DFT results

1. P-62m SrP(10-10)/F-43m CdS(110): r2SCAN+rVV10 work of separation per unit area 1.03 J m⁻², shortest nearest-neighbor distance across the interface 2.53 Å, interface dipole -1.42 eV
2. P-3m1 Nd₂O₂Se(01-11)/F-43m AlP(110) interface: r2SCAN+rVV10 with HSE06 band edges (remark: 4f levels left out) band offset VBM(Nd₂O₂Se) − VBM(AlP) -0.37 eV, band offset CBM(Nd₂O₂Se) − CBM(AlP) 0.35 eV
3. BYO₃/GaN: r2SCAN with hybrid band edges (remark: a learned potential made the glass; this method failed a lab check: barrier for electrons) band offset CBM(BYO₃) − CBM(GaN) 2.70 eV
4. In0.625Al0.375As0.5625P0.4375/In0.75Ga0.25As0.375P0.625 on InP0.9375Sb0.0625(001): HSE06 + spin-orbit coupling band offset CBM(In₀.₇₅Ga₀.₂₅As₀.₃₇₅P₀.₆₂₅) − CBM(In₀.₆₂₅Al₀.₃₇₅As₀.₅₆₂₅P₀.₄₃₇₅) -0.353 eV, band offset VBM(In₀.₆₂₅Al₀.₃₇₅As₀.₅₆₂₅P₀.₄₃₇₅) − VBM(In₀.₇₅Ga₀.₂₅As₀.₃₇₅P₀.₆₂₅) -0.123 eV, theoretical bandgap of In₀.₆₂₅Al₀.₃₇₅As₀.₅₆₂₅P₀.₄₃₇₅ 1.440 eV, theoretical bandgap of In₀.₇₅Ga₀.₂₅As₀.₃₇₅P₀.₆₂₅ 0.963 eV